unfunctionalized hexagonal La2O3(0001), reaction La* + NbF5(g) → [1 Nb in La's place, with 2 F adsorbed]* + LaF3(g) at a top La atom (originally bonded to 6 O), surface area of 1.20 nm² per cell | rev-vdW-DF2//r2SCAN+rVV10 (remark: not checked against measurements) | reaction energy ΔE of the surface conversion: -1.80 eV
amorphous In-Ga-Zn oxide (In:Ga:Zn = 1:2:1), O atom (bonded to 1 In, 1 Ga and 1 Zn; 3.36 Å from the defect) at interstitial H (charge +1; as a hydroxyl; nearest metals In at 2.5 Å, Ga at 2.5 Å, In at 2.6 Å, Ga at 3.0 Å and Ga at 3.0 Å) | HSE06 on r2SCAN geometries (remark: such values missed their lab check; a learned potential made the glass; includes a lasting rearrangement of the glass) | ¹⁷O C_Q: 6.02 MHz
free-standing (010) slab of polar orthorhombic (Pca21) ZrO2 with 6 cation layers, polar axis [001], H2O-covered surfaces (1 H2O/27 Å² each) | r2SCAN+rVV10 (remark: not checked against measurements) | ratio of mid-film to bulk polar displacement along the bulk polar direction: 111 % | magnitude of the in-plane cation–anion polar displacement at the film center: 0.320 Å | unsigned cation–anion polar displacement along the film normal at mid-thickness: 0.000 Å
surface decomposition of CH3CH(CH3)NH2* to CH3CH(CH3)NH* + H* on the Si termination of CoSi2(111) | r2SCAN+rVV10//rev-vdW-DF2 (remark: the same calculation in rev-vdW-DF2 missed its lab check) | forward activation barrier from the adsorbed reactant: 0.98 eV | apparent activation energy relative to the gas-phase reactant: -0.48 eV